Computed values

HfSiC2 (P6_3mc), ordered, space group P3m1, 50% unlike pairs | MACE-MPA-0 (machine-learned potential) | energy measured from that of the P3m1 ordering with an unlike-pair fraction of 25% 137.7 meV atom⁻¹
ordered In0.5Sc0.5N (P3m1), ordered, space group P3m1, 50% unlike pairs | PET-MAD-S 1.6 (machine-learned potential) | energy measured from that of the P3m1 ordering with an unlike-pair fraction of 25% 8.049 meV atom⁻¹
In3GaAl2N6 (P3m1), P3m1 order with 12% unlike pairs | PBE+D3 (remark: doubtful: it includes the strain energy of another functional's geometry) | energy measured from that of the P3m1 ordering with an unlike-pair fraction of 25% -1.957 meV atom⁻¹
ordered In0.5Ga0.5N (P3m1), ordered, space group P3m1, 38% unlike pairs | LDA | energy measured from that of the P3m1 ordering with an unlike-pair fraction of 25% -0.392 meV atom⁻¹
ordered CdS0.5Te0.5 (P6_3mc), ordered, space group P3m1, 50% unlike pairs | GGA-PBE (remark: doubtful: it includes the strain energy of another functional's geometry) | energy measured from that of the P3m1 ordering with an unlike-pair fraction of 25% 4.278 meV atom⁻¹
Ga2NP (P3m1), P3m1 order with 12% unlike pairs | GGA-PBEsol (remark: doubtful: it includes the strain energy of another functional's geometry) | energy measured from that of the P3m1 ordering with an unlike-pair fraction of 25% -10.72 meV atom⁻¹
NbMoCN (Pmm2) | SevenNet-l3i5 (machine-learned potential) | energy measured from that of the P3m1 ordering with an unlike-pair fraction of 25% -24.94 meV atom⁻¹
ordered Ga0.5Al0.5N (P3m1), ordered, space group P3m1, 12% unlike pairs | r²SCAN (remark: doubtful: it includes the strain energy of another functional's geometry) | energy measured from that of the P3m1 ordering with an unlike-pair fraction of 25% -0.075 meV atom⁻¹
Ga2SbAs (P3m1), P3m1 order with 12% unlike pairs | GGA-PBEsol | energy measured from that of the P3m1 ordering with an unlike-pair fraction of 25% -1.128 meV atom⁻¹
HfSSe (P-3m1), ordered, space group P-3m1, 12% unlike pairs | r²SCAN (remark: doubtful: it includes the strain energy of another functional's geometry) | energy measured from that of the P3m1 ordering with an unlike-pair fraction of 25% -0.057 meV atom⁻¹
MgZnO2 (P3m1), P3m1 order with 50% unlike pairs | PBE+D3(BJ) | energy measured from that of the P3m1 ordering with an unlike-pair fraction of 25% -3.966 meV atom⁻¹
SnSiC2 (P63mc), P3m1 order with 50% unlike pairs | GGA-PBE | energy measured from that of the P3m1 ordering with an unlike-pair fraction of 25% -17.32 meV atom⁻¹
TaSiC2 (P3m1), ordered, space group P3m1, 12% unlike pairs | GGA-PBEsol | energy measured from that of the P3m1 ordering with an unlike-pair fraction of 25% -47.10 meV atom⁻¹
ordered GaTe0.5Se0.25S0.25 (P3m1), ordered, space group P3m1, 0% unlike pairs | HSEsol (remark: doubtful: it includes the strain energy of another functional's geometry) | energy measured from that of the P3m1 ordering with an unlike-pair fraction of 25% -0.013 meV atom⁻¹
ordered GaTe0.25Se0.5S0.25 (P3m1), ordered, space group P3m1, 0% unlike pairs | r²SCAN+D4 (remark: doubtful: it includes the strain energy of another functional's geometry) | energy measured from that of the P3m1 ordering with an unlike-pair fraction of 25% -0.253 meV atom⁻¹
ordered Cd0.5Zn0.5S (P3m1), ordered, space group P3m1, 50% unlike pairs | SevenNet-0 (machine-learned potential) | energy measured from that of the P3m1 ordering with an unlike-pair fraction of 25% -1.194 meV atom⁻¹
ordered InTe0.5Se0.25S0.25 (P3m1), ordered, space group P3m1, 0% unlike pairs | PBE+D3 (remark: doubtful: it includes the strain energy of another functional's geometry) | energy measured from that of the P3m1 ordering with an unlike-pair fraction of 25% -0.565 meV atom⁻¹
Zn2SeS (P63mc), P3m1 order with 50% unlike pairs | Stillinger-Weber (force field) | energy measured from that of the P3m1 ordering with an unlike-pair fraction of 25% 2.226 meV atom⁻¹
ordered Hg0.5Zn0.5S (P3m1), ordered, space group P3m1, 38% unlike pairs | Stillinger-Weber (force field) | energy measured from that of the P3m1 ordering with an unlike-pair fraction of 25% -0.258 meV atom⁻¹
ordered Ge0.5Si0.5C (P3m1), ordered, space group P3m1, 38% unlike pairs | LDA (remark: doubtful: it includes the strain energy of another functional's geometry) | energy measured from that of the P3m1 ordering with an unlike-pair fraction of 25% -3.400 meV atom⁻¹
MoSiC2 (P6_3mc), ordered, space group P3m1, 50% unlike pairs | PET-MAD-S 1.6 (machine-learned potential) | energy measured from that of the P3m1 ordering with an unlike-pair fraction of 25% 117.0 meV atom⁻¹
ordered Ga0.625Al0.375As (P3m1), ordered, space group P3m1, 12% unlike pairs | GGA-PBE | energy measured from that of the P3m1 ordering with an unlike-pair fraction of 25% -0.590 meV atom⁻¹
ordered Mg0.5Zn0.5Se (P3m1), ordered, space group P3m1, 12% unlike pairs | LDA (remark: doubtful: it includes the strain energy of another functional's geometry) | energy measured from that of the P3m1 ordering with an unlike-pair fraction of 25% -1.999 meV atom⁻¹
ordered InTe0.25Se0.5S0.25 (P3m1), ordered, space group P3m1, 12% unlike pairs | PBE0 (remark: doubtful: it includes the strain energy of another functional's geometry) | energy measured from that of the P3m1 ordering with an unlike-pair fraction of 25% 0.359 meV atom⁻¹